Simulation summary

| crystal | symmetry | case | method | remark | result |
|---|---|---|---|---|---|
| the aqueous equilibrium C2H6NO2⁺ ⇌ C2H5NO2 + H⁺ | - | ligand, in any protonation state: acetohydroxamate | ωB97M-V/SMD//B3LYP-D4 with no outer waters and a literature proton hydration energy | this method missed its lab check; the method's mean absolute error on like measurements is 3.0 log units | pKa at 25 °C -6.3; standard Gibbs energy of reaction at 25 °C -36.0 kJ/mol |
| thermal ALD of IrAl on Al/Ir-terminated IrAl(110) from Ir(acac)(CO)2, then Al(CH3)3, then H2 | - | doses: 10 Pa for 2 s then 100 Pa for 10 s then 100 Pa for 10 s, with 5 s purges, acac: acetylacetonate | a mean-field microkinetic model on rev-vdW-DF2 (worse than guessing on published processes) | this model missed its lab check; growth from the precursor alone may be false; the model has no sink for the precursor's carbon, so any that stays limits growth; no growth of IrAl, with solid Al2O3 favoured; that may be false, as this functional puts deposition too far uphill; not yet steady | net Al growth per cycle (100 °C) 0.00 atoms/nm²; net Ir growth per cycle (100 °C) 0.0099 atoms/nm² |
| adsorbate-free AlN(10-10) | - | etch step *AlCl2 + Cl2(g) → *AlCl2-Cl + Cl (on 1 Al and 1 N) (Cl2 splitting its Cl-Cl bond; once the site has reacted with 2 Cl2), cell area 0.93 nm² | RPBE//r²SCAN+rVV10 | not checked against measurements; other bonds change too; the product is barely a minimum; the product isn't quite the equation's | reaction energy (from the separated reactants to the product) -2.13 eV |
| ZrO₂ in the tetragonal P42/nmc structure with Y replacing 6.25% of the cations, charge-balanced by vacancies on 1.56% of the O sites | - | polar-phase (001) in-plane lattice, ε∥ = 0%, this phase in its lowest-energy epitaxial orientation, single quasirandom Zr₃₀Y₂O₆₃ supercell | DFT-PBEsol | not checked against measurements | shortest edge of the pseudocubic cell 5.066 Å; middle edge of the pseudocubic cell 5.079 Å; longest edge of the pseudocubic cell 5.265 Å |
| carbon dangling bond with three silicon back bonds near the interface between SiO₂ and the polar surfaces of 4H-SiC | - | 0.8 Å into the 4H-SiC from interface 2, the C face, (000-1), of 4H-SiC against SiO2, total charge 0, reaction: C• + HF → C-F + H | RPBE | one path at one site in one model; not checked against measurements | forward barrier 3.35 eV; reverse barrier 0.63 eV; reaction energy (final less initial state) 2.72 eV |
| pristine Ru(0001) | - | ordered monolayer of the phosphonic acid C12H24F3O3P (R-PO(OH)2 → RPO3H* + ½ H2, R = 12,12,12-trifluorododecyl), 3.97 × 10¹⁴ molecules/cm², 1 per cell | optB88-vdW on rev-vdW-DF2 geometries | this kind of calculation missed its lab check; such changes were mostly too negative; noisy by about 0.05 eV | change in work function on coating -1.46 eV |
| low-density a-InGaZnO₄ (ρ = 5.24 g/cm³) | - | O atom (neighbours Ga at 1.93 Å (which has 4 O), Ga at 1.96 Å (4 O), Zn at 2.14 Å (4 O), In at 2.41 Å (5 O); 3.15 Å from the defect) at an O vacancy holding two H (charge 0; as two H on metals; the missing O was bonded to 2 In and 2 Zn; nearest metals Zn at 2.1 Å, In at 2.2 Å, Zn at 2.6 Å, In at 3.2 Å and Ga at 3.4 Å) | HSE06 on r²SCAN geometries | such values missed their lab check; a learned potential made the glass; includes a lasting rearrangement of the glass | quadrupole coupling C_Q of ¹⁷O -2.78 MHz; field-gradient asymmetry η 0.64 |
| Ruddlesden-Popper Sr₃Ti₂O₇ with 1 Sr replaced by La and 1 Ti replaced by Al per 2 formula units | - | lowest arrangement found, stress-free, space group Pm, the ideal Ruddlesden-Popper cell's axes a ≤ b | DFT (LDA) | not checked against measurements; functionals disagree on whether it's polar; its symmetry isn't settled; includes local shifts around the defects | mean polar displacement of Ti along a 0.000 Å; mean polar displacement of Ti along b 0.000 Å; mean polar displacement of Ti along c 0.008 Å; ionic polarization from formal charges 0.1 μC/cm² |
| In2 cluster on freestanding monolayer MoS₂ with one in 16 top S atoms missing | - | lowest-energy structure found, unreacted with the surface | rev-vdW-DF2 | the same calculation in r2SCAN+rVV10 missed its lab check; the flat form isn't level | binding energy per atom against free atoms (positive if bound) 2.25 eV |
| one additional C atom incorporated in an amorphous Ti₄₂Si₈N₅₀ matrix | - | in one cell, at the highest saddle of the easiest endless path, with nearby atoms N 1.33, Ti 2.09, Ti 2.15, Ti 2.22 Å away, without zero-point energy | DFT (r2SCAN) | not checked against measurements; a site's energy may be too low, if the glass itself settled; for H in metallic glasses such barriers are mostly above the measured ones; a learned potential made the glass | activation energy of diffusion 2.92 eV |
| Al(Me-amd) adsorbed on Al-terminated θ-CuAl2(001) | - | Me-amd: N,N'-dimethylacetamidinate | rev-vdW-DF2 | this method missed its lab check | formation energy (against Al(s), CH4(g), NH3(g) and H2(g)) 2.73 eV |
| electrode reaction [NiF₂(H₂O)₄]⁺ + e⁻ = [NiF₂(H₂O)₄] in aqueous solution | - | - | ωB97M-V/C-PCM//B3LYP-D4 with no outer waters and a literature proton hydration energy | the same calculation in ωB97M-V/SMD missed its lab check | standard reduction potential vs SHE 2.66 V |
| the second transition state in the aqueous oxidation of the Si-Ge bond of Si(GeH3)(OH)2-GeH3 (a cluster model of SiGe) by H2O2 with HF | - | 3 further explicit waters, etchant at 1 mol/L, its parts already together, multistep oxidation; at this point: Ge-O forms, Si-Ge breaks, O-O breaks and H transfer | B3LYP-D4/C-PCM | - | Si-Ge distance (bond to the leaving group) 2.527 Å; magnitude of the imaginary frequency 462 cm-1 |
| gas-phase oxidative addition CoCp(CO) + H2 → CoH2Cp(CO) | - | - | r²SCAN-D4//ωB97X-D3(BJ) | the same calculation in ωB97M-V missed its lab check on activation energies | transition-state enthalpy at 298 K (relative to the separated reactants, singlet path, step 2 of 2) -61.5 kJ/mol |
| α-quartz SiO2 | P3221 | B on Si's site next to interstitial F, charge -1, spin 1/2, about C1 symmetry, nucleus: O with 2 Si at 1.66 to 1.84 Å, part of the defect and with the most spin | r²SCAN on HSE06 geometries | in a test radical the isotropic part was over 25% off the all-electron value | isotropic ¹⁷O hyperfine coupling a -45.1 MHz; axial ¹⁷O hyperfine coupling b (A∥ = a + 2b) -86.0 MHz |
| Ge dangling bond with two Ge and one O back bonds near the Ge(001)/SiO₂ interface | - | 0.6 Å into the Ge from interface 1, total charge 0, reaction: Ge• + H2 → Ge-H + H | LC-ωPBE | one path at one site in one model; the released atom ends up bonded, not free; not checked against measurements | forward barrier 1.19 eV |
| O vacancy in the near-interface region of crystalline monoclinic HfO₂(001) on amorphous SiO₂ | - | site bonded to 3 Hf atoms, 5.9 Å on the monoclinic HfO₂ side of interface 2 | hybrid DFT (HSE06) | one site in one model | net spin moment (charge state -2) 0.00 μB; shortest distance across the vacancy, Hf-Hf (charge state -2) 3.02 Å |
| dissociative electron attachment to gas-phase MoO₂Cl(OH) yielding Cl⁻ and MoO₂(OH) | - | - | r²SCAN-D4//ωB97X-D3(BJ) | not checked against measurements | thermochemical threshold energy at 0 K 0.87 eV |
| BaRh₃Pb₆ | Cmcm | relaxed using the r2SCAN functional, c the shortest axis and b the longest | r²SCAN + spin-orbit coupling | - | mean Fermi velocity 4.48 ×10⁵ m/s |
| gas-phase dissociation InMe3⁻ → InMe2 + CH3⁻ | - | - | ωB97M-V//ωB97X-D3(BJ) | not checked against measurements | dissociation energy at 0 K 2.89 eV |
| the gas-phase reaction Ru(C2H5)Cp(CO)2 + HOSiH2OSiH2OH → Ru(OSiH2OSiH2OH)Cp(CO)2 + C2H6 | - | second reactant: a molecular model of a pair of neighbouring silanols; surface modeled: silica | r²SCAN-D4//ωB97X-D3(BJ) | not checked against measurements; a proton relay through the neighboring OH wasn't searched, and can be far lower; a lower saddle may exist | transition-state enthalpy at 298 K (relative to the separated reactants, singlet path, step 1 of 2) 109.5 kJ/mol |
| Si(nPr)Cl3 adsorbed on hydroxylated monoclinic ZrO2(-111), with 4.5 bridging OH per nm² | - | coverage 0.75 per nm², reacted: split into SiC3H7Cl2 (on O and Zr) and Cl (on Zr), 1 Si-Cl bond opened | ωB97M-V//r²SCAN+rVV10 | not checked against measurements; other products may be lower | reactive adsorption energy from the gas (negative if exothermic) -2.60 eV |
| the reaction ring-C6* → chain-C6* on Mo(110) | - | chain-C6: a chain of bare carbon atoms, ring-C6: a ring of bare carbon atoms | r²SCAN+rVV10//rev-vdW-DF2 | not checked against measurements | reaction energy (each species adsorbed separately) -1.27 eV |
| perovskite SrTiO₃ with 1 substitutional Y_Ti and 1 interstitial H in 8 formula units | - | lowest-energy configuration found, zero stress, space group P1, pseudocubic axes with a ≤ b ≤ c | PBEsol on r²SCAN+rVV10 geometries | not checked against measurements | mean Born effective charge of Y along a 4.76 e; mean Born effective charge of Y along b 4.56 e; mean Born effective charge of Y along c 4.89 e; mean Born effective charge of O along a -2.95 e; mean Born effective charge of O along b -2.80 e; mean Born effective charge of O along c -2.72 e |
| an isolated pair of neutral K and Se atoms | - | lowest electronic state found, relative to the separate atoms | scalar-relativistic ωB97M-V | not checked against measurements | interaction energy (1.8 Å apart) 4.714 eV; interaction energy (2 Å apart) 1.098 eV; interaction energy (2.2 Å apart) -0.827 eV; interaction energy (2.4 Å apart) -1.783 eV |
| H-passivated GaN(0001) | - | reaction In(CH3)3(g) + H* → In(CH3)2* + CH4(g) (exchange with a surface group; the molecule's C atom bonds to the surface group's H atom, and the rest of the molecule stays on the surface) at a surface Ga atom, θ(H) = 3/4, in-plane cell area 1.05 nm² | RPBE//r²SCAN+rVV10 | not checked against measurements; other bonds change too; the product isn't quite the equation's | reaction energy (from the separated reactants to the separated products) 0.54 eV; reaction energy (from the separated reactants to the adsorbed products, before desorption) 0.62 eV; desorption energy of the gaseous product -0.08 eV |
| hydrogen–rhodium neutral-atom pair in isolation | - | lowest electronic state found, positive when Rh carries the partial positive charge | scalar-relativistic r²SCAN | - | dipole moment (0.05 Å apart) -0.21 D; dipole moment (0.07 Å apart) -0.42 D; dipole moment (0.1 Å apart) -0.65 D; dipole moment (0.125 Å apart) -0.72 D; dipole moment (0.15 Å apart) -0.73 D; dipole moment (0.2 Å apart) -0.72 D |
| O-covered Al₃Ta(110) surface with Al termination (atomic O adlayer) | - | A = 1.4 nm² | rev-vdW-DF2 | - | work function (0.7 per nm²) 4.03 eV; mean Bader charge per adsorbate (0.7 per nm²) -1.63 e |
| amorphous phase of In-Ga-Zn-O with 1:3:6 cation stoichiometry | - | In atom (bonded to 5 O; to 6 O without the defect; 2.43 Å from the defect) at an O vacancy (charge +2; the missing O was bonded to 1 In and 3 Zn; nearest metals Zn at 2.2 Å, In at 2.4 Å, Zn at 2.8 Å, Ga at 3.0 Å and Zn at 3.0 Å) | DFT (r2SCAN) | not checked against measurements; a learned potential made the glass; without the cell's charged background, about 0.2 eV higher per unit of positive charge; with the core hole its sign may differ | initial-state In 1s binding-energy shift (relative to its element's mean in the defect-free film) 0.21 eV; initial-state In 1s binding-energy shift (relative to the same atom without the defect) 0.22 eV |
| amorphous Si3N4 with 4.3 NH2 and 4.3 NH per nm² | - | MoCl5 adsorbed on a full inhibitor layer of benzoic acid (bound by PhCOOH + NH2* → C7H5O2* + NH3; 4.3 per nm²), 1.16 nm² cell | optB88-vdW//r²SCAN+rVV10 | not checked against measurements; one patch of a glass that a learned potential made; the slab has a lower form | molecular adsorption energy (negative if bound) -0.83 eV |
| gaseous Mo(PhEt)(CO)3⁺ | - | doublet, cation of: tricarbonyl(ethylbenzene)molybdenum | ωB97X-D3(BJ) | - | lowest Hirshfeld spin population on one carbonyl ligand 0.04; highest Hirshfeld spin population on one carbonyl ligand 0.10 |
| monoclinic hafnium oxide | - | Si-C pair (Si_Hf–C_O), charge state -2, at the O site coordinated by 4 Hf at 2.14–2.25 Å | DFT (r2SCAN) | such values missed their lab check, which had only other elements; the frozen core may make Hf's shifts 10 to 20% too large | initial-state Hf 4f binding-energy shift from the perfect crystal (one atom 2.8 Å from the defect's centre) -1.01 eV; initial-state Hf 4f binding-energy shift from the perfect crystal (one atom 2.9 Å from the defect's centre, the lower in value of 2 sorts there) -1.01 eV; initial-state Hf 4f binding-energy shift from the perfect crystal (one atom 2.9 Å from the defect's centre, the higher in value of 2 sorts there) -0.66 eV; initial-state Hf 4f binding-energy shift from the perfect crystal (one atom 3.8 Å from the defect's centre) -0.03 eV; initial-state Hf 4f binding-energy shift from the perfect crystal (one atom 3.9 Å from the defect's centre, the lower in value of 2 sorts there) -0.70 eV; initial-state Hf 4f binding-energy shift from the perfect crystal (one atom 3.9 Å from the defect's centre, the higher in value of 2 sorts there) -0.64 eV |